Simulation summary

DFT-PBEsol gives Pb<sub>3</sub>ZrNb<sub>2</sub>O<sub>9</sub> in P4/mmm, #123 (-1% (001) biaxial strain) a volume of 13.3 Å³ per atom.

PET-OMAD-S (machine-learned potential) predicts that Nb<sub>5</sub>C<sub>2</sub>N<sub>3</sub> in Immm, #71 (+2.4% (001) biaxial strain) has a volume of 11.1 Å³ per atom.

DFT-PBEsol predicts that Pt<sub>2</sub>NiCuAl<sub>5</sub> in P3m1, #156 (uniaxial [0001] strain of -0.75%) has a volume of 16.2 Å³ per atom.

PET-OMat-S+D3(BJ) (machine-learned potential) predicts that WMoSe<sub>4</sub> in Pmmn, #59 (-0.5% (010) biaxial strain) has a volume of 19.7 Å³ per atom.